Calculated properties

compound  symmetry  system  theory  remark  result
tetragonal VPO₅ (vanadyl phosphate)  P4/nmm  -  HSE06+D3  doubtful: two programs disagree under rVV10  lowest q = 0 optical phonon frequency ν_opt (minus sign if imaginary) 67.91 cm^-1
tetragonal In₂AgLiTe₄  I4̄  on the lattice of LiAgGa2Te4  PBEsol  -  computed smallest direct gap 1.089 eV